According to r2SCAN on HSE06 geometries, a B-on-N antisite defect in c-BN (charge +1, spin 1/2, about Cs symmetry, nucleus: B with 3 N at 1.52 to 1.58 Å and 1 B at 1.61 Å, 1.61 Å from the atom with the most spin, mean of 2 alike) (remark: the ground state is unsure; in a test radical the isotropic part was over 25% off the all-electron value) has an isotropic ¹¹B hyperfine coupling a of 6.26 MHz and an axial ¹¹B hyperfine coupling b (A∥ = a + 2b) of 6.04 MHz.